Computed values

When CuLa₂Rh₄Sb₃ [P-4m2] is calculated with r2SCAN, the Drude plasma frequency is 2.94 eV, the root mean square (RMS) electron velocity on the Fermi surface is 4.02 ×10⁵ m/s, the ρλ is 24.6 ×10⁻¹⁶ Ω m², the lowest free-carrier plasma energy is 2.07 eV, the largest principal value of ω_p is 3.30 eV and the ρλ product along the best axis is 19.1 ×10⁻¹⁶ Ω m².

When InNiRu₂Sc₄ [R-3m] is calculated with r2SCAN, the Drude plasma frequency is 3.78 eV, the root mean square (RMS) electron velocity on the Fermi surface is 4.95 ×10⁵ m/s, the ρλ is 18.3 ×10⁻¹⁶ Ω m², the lowest free-carrier plasma energy is 3.60 eV, the largest principal value of ω_p is 3.87 eV and the ρλ product along the best axis is 17.5 ×10⁻¹⁶ Ω m².

When ErMgPd [P-62m] is calculated with r2SCAN, the Drude plasma frequency is 3.38 eV, the root mean square (RMS) electron velocity on the Fermi surface is 3.47 ×10⁵ m/s, the ρλ is 17.4 ×10⁻¹⁶ Ω m², the lowest free-carrier plasma energy is 2.75 eV, the largest principal value of ω_p is 4.38 eV and the ρλ product along the best axis is 10.2 ×10⁻¹⁶ Ω m².

When CuPtZn₆ [R-3m] is calculated with r2SCAN, the Drude plasma frequency is 8.34 eV, the root mean square (RMS) electron velocity on the Fermi surface is 12.9 ×10⁵ m/s, the ρλ is 9.21 ×10⁻¹⁶ Ω m², the lowest free-carrier plasma energy is 7.93 eV, the largest principal value of ω_p is 8.54 eV and the ρλ product along the best axis is 8.82 ×10⁻¹⁶ Ω m².

We ran r2SCAN on GaIrNi₁₄ [Amm2] and found that its Drude plasma frequency is 4.03 eV, its root mean square (RMS) electron velocity on the Fermi surface is 2.45 ×10⁵ m/s, its ρλ is 9.63 ×10⁻¹⁶ Ω m², its lowest free-carrier plasma energy is 3.66 eV, its largest principal value of ω_p is 4.50 eV and its ρλ product along the best axis is 8.60 ×10⁻¹⁶ Ω m².

When Al₂C₂Th₃ [I4/mmm] is calculated with r2SCAN, the Drude plasma frequency is 2.56 eV, the root mean square (RMS) electron velocity on the Fermi surface is 4.44 ×10⁵ m/s, the ρλ is 35.1 ×10⁻¹⁶ Ω m², the lowest free-carrier plasma energy is 2.12 eV, the largest principal value of ω_p is 2.75 eV and the ρλ product along the best axis is 31.2 ×10⁻¹⁶ Ω m².

We ran r2SCAN on HfPdZn₂ [F-43m] and found that its Drude plasma frequency is 4.30 eV, its root mean square (RMS) electron velocity on the Fermi surface is 5.53 ×10⁵ m/s and its ρλ is 15.6 ×10⁻¹⁶ Ω m².

When Ba8AgGe2 [C2/m] is calculated with r2SCAN, the Drude plasma frequency is 1.26 eV, the root mean square (RMS) electron velocity on the Fermi surface is 2.40 ×10⁵ m/s, the ρλ is 79.9 ×10⁻¹⁶ Ω m², the lowest free-carrier plasma energy is 1.03 eV, the largest principal value of ω_p is 1.52 eV and the ρλ product along the best axis is 60.4 ×10⁻¹⁶ Ω m².

When LaSe₃ [Cmcm] is calculated with r2SCAN+rVV10, the Drude plasma frequency is 6.30 eV, the root mean square (RMS) electron velocity on the Fermi surface is 14.6 ×10⁵ m/s, the ρλ is 18.1 ×10⁻¹⁶ Ω m², the lowest free-carrier plasma energy is 0.45 eV, the largest principal value of ω_p is 7.73 eV and the ρλ product along the best axis is 12.1 ×10⁻¹⁶ Ω m².

We ran r2SCAN on Ca₃Tl [Fm-3m] and found that its Drude plasma frequency is 3.32 eV, its root mean square (RMS) electron velocity on the Fermi surface is 3.97 ×10⁵ m/s and its ρλ is 19.4 ×10⁻¹⁶ Ω m².

When Rb3LiZn2F9 [P-3m1] is calculated with r2SCAN, the Drude plasma frequency is 0.87 eV, the root mean square (RMS) electron velocity on the Fermi surface is 1.44 ×10⁵ m/s, the ρλ is 97.8 ×10⁻¹⁶ Ω m², the lowest free-carrier plasma energy is 0.53 eV, the largest principal value of ω_p is 1.00 eV and the ρλ product along the best axis is 75.7 ×10⁻¹⁶ Ω m².

We ran r2SCAN on CoCr₂Ni₃ [P2/c] and found that its Drude plasma frequency is 2.10 eV, its root mean square (RMS) electron velocity on the Fermi surface is 1.41 ×10⁵ m/s, its ρλ is 17.3 ×10⁻¹⁶ Ω m², its lowest free-carrier plasma energy is 1.76 eV, its largest principal value of ω_p is 2.36 eV and its ρλ product along the best axis is 14.4 ×10⁻¹⁶ Ω m².

We ran r2SCAN on AlGe₃La₂ [Imm2] and found that its Drude plasma frequency is 3.57 eV, its root mean square (RMS) electron velocity on the Fermi surface is 5.51 ×10⁵ m/s, its ρλ is 22.6 ×10⁻¹⁶ Ω m², its lowest free-carrier plasma energy is 3.00 eV, its largest principal value of ω_p is 4.17 eV and its ρλ product along the best axis is 17.1 ×10⁻¹⁶ Ω m².

We ran r2SCAN on Ba₂GaMg [Cmcm] and found that its Drude plasma frequency is 2.45 eV, its root mean square (RMS) electron velocity on the Fermi surface is 3.63 ×10⁵ m/s, its ρλ is 32.2 ×10⁻¹⁶ Ω m², its lowest free-carrier plasma energy is 1.50 eV, its largest principal value of ω_p is 3.14 eV and its ρλ product along the best axis is 21.2 ×10⁻¹⁶ Ω m².

When Nb₂Ru₃Zr [P4/mmm] is calculated with r2SCAN, the Drude plasma frequency is 4.77 eV, the root mean square (RMS) electron velocity on the Fermi surface is 3.97 ×10⁵ m/s, the ρλ is 9.67 ×10⁻¹⁶ Ω m², the lowest free-carrier plasma energy is 4.29 eV, the largest principal value of ω_p is 4.99 eV and the ρλ product along the best axis is 8.74 ×10⁻¹⁶ Ω m².

When Bi₃Pt₂Sn [Pm] is calculated with r2SCAN+rVV10, the Drude plasma frequency is 4.38 eV, the root mean square (RMS) electron velocity on the Fermi surface is 8.26 ×10⁵ m/s, the ρλ is 21.9 ×10⁻¹⁶ Ω m², the lowest free-carrier plasma energy is 3.32 eV, the largest principal value of ω_p is 5.06 eV and the ρλ product along the best axis is 15.9 ×10⁻¹⁶ Ω m².